perovskite-type SrTiO3/CaZrO3 superlattice with (001) interfaces, 1/1 cation-layer stacking, stress-free by DFT-LDA (remark: not checked against measurements) -> ΔE_f w.r.t. 0.5 SrTiO3 + 0.5 CaZrO3 (both perovskite) 150.3 meV per formula unit
β-Si3N4 in P63/m, #176, C_N-Ge_Si associate, charge 0, spin 1/2, on the N site with 3 Si at a mean 1.73 Å, about Cs symmetry, nucleus: N with 3 Si at 1.73 Å, 2.88 Å from the atom with the most spin, mean of 2 alike by HSE06 hybrid DFT -> isotropic hyperfine parameter A_iso of ¹⁴N 2.32 MHz, ¹⁴N dipolar HFCC A_dip (A∥ = A_iso + 2A_dip) 0.83 MHz, ¹⁴N nuclear quadrupole coupling constant -2.28 MHz, η_Q 0.11, Voronoi spin population of the atom 0.012 electrons, l = 0 projected spin population in the atom's PAW sphere 0.001 electrons
the reaction cyclo[CH(CH3)CH2CH2CH2CH2]* → cyclo[C(CH3)CH2CH2CH2CH2]* + H* on Rh(211) by harmonic transition-state theory on RPBE//rev-vdW-DF2 -> log10 of the site-normalized backward rate constant in s⁻¹ at unit coverages, 300 °C 6.5, base-10 logarithm of the reactive sticking coefficient at 300 °C -12.2
intermediate in the aqueous cleavage of the Si-O bond of Si(CH3)(OH)2-OSiH3 (a cluster model of a low-k organosilicate) by H2SO4, 3 further explicit waters, etchant at 1 mol/L, its parts already together, associative path; at this point: adduct by B3LYP-D4/C-PCM -> d(Si–O) for the bond to the leaving group 1.640 Å